Calculated properties

When a 2D sheet of indium monoselenide is calculated with PBE0@PBE, the conduction band minimum below the vacuum level is 4.05 eV.

When a 2D sheet of lead(II) oxide (uniaxially strained by +2% along a shortest lattice vector) is calculated with PBE, the conduction band minimum below the vacuum level is 2.01 eV.

We ran HSE06 on a sheet of Sn2GeS6 and found that its conduction band minimum below the vacuum level is 5.18 eV.

When a 2D sheet of ordered HfS0.5Se1.5 is calculated with PBEsol, the conduction band minimum below the vacuum level is 5.13 eV.